With r²SCAN+D3(BJ)-ATM, we obtain for HfBaSiO5 (C2/c, no. 15) an average electron effective mass of 0.83 m_0.

With DFT-LDA, we obtain for RhCaO6Br (P312, no. 149) (remark: doubtful) an average electron effective mass of 1.64 m_0.

Calculations on KBrCl2 (P63/mmc, no. 194) with r²SCAN yield an average electron effective mass of 1.16 m_0.

Calculations on SnMgPbSe3 (Imm2, no. 44) with mBEEF yield an average electron effective mass of 0.23 m_0.

Calculations on NbScO4 (Pnc2, no. 30) with GGA-PBEsol yield an average electron effective mass of 2.26 m_0.

Calculations on Al5P3Sb2 (R3m, no. 160) with HSE yield an average electron effective mass of 0.35 m_0.

Calculations on half-Heusler RuZrTe with AM05 (remark: doubtful) yield an average electron effective mass of 0.45 m_0.

Calculations on AlZnBSe4 (I-4, no. 82) with r²SCAN yield an average electron effective mass of 0.24 m_0.

Calculations on GaAlAu2S4 (I-4, no. 82) with GGA-PBEsol yield an average electron effective mass of 0.08 m_0.

With r²SCAN, we obtain for ZnAg2SiSTe3 (Cm, no. 8) an average electron effective mass of 0.13 m_0.

With LDA (VWN), we obtain for ZrCaO3 (R-3c, no. 167) an average electron effective mass of 0.69 m_0.

Calculations on TiBa2OS3 (Immm, no. 71) with PBEsol+U (remark: doubtful) yield an average electron effective mass of 0.76 m_0.

Calculations on SnAs2O6F2 (P-3m1, no. 164) with optB86b-vdW yield an average electron effective mass of 0.43 m_0.

Calculations on HgAg2O4 (I41/a, no. 88) with GGA-PBEsol (remark: doubtful: two programs disagree under PBEsol) yield an average electron effective mass of 2.80 m_0.

Calculations on CaSrSi (P42/mmc, no. 131) with TASK (remark: doubtful) yield an average electron effective mass of 0.50 m_0.

With GGA-PBEsol, we obtain for Hg2Mg3Se3Te2 (Cm, no. 8) an average electron effective mass of 0.08 m_0.